DFT results

r2SCAN+rVV10 gives rutile-type TiO2 ((001) epitaxial film at a biaxial misfit strain of +2%, I-4 phase) (remark: not checked against measurements; its symmetry isn't settled) a strain energy relative to the unstrained cell of 27.1 meV per formula unit and an average in-plane normal stress (positive in tension) of 6.3 GPa.